Simulation summary

[GAM] PbAs2S4 [R-3m] (remark: doubtful: it includes the strain energy of another functional's geometry): energy of formation = 0.07 eV/atom